trigonal RbSrInCl₆ (No. 163) by r2SCAN+rVV10 shifted to the HSE06 gap -> refractive index at 589 nm (across c) 1.66, refractive index at 589 nm (along c) 1.65
Ag2Cr2O7 (P-1) by r2SCAN shifted to the HSE06 gap -> refractive index at 589 nm (at 42° from a) 2.53, refractive index at 589 nm (at 3° from c) 2.83, refractive index at 589 nm (at 33° from b) 3.12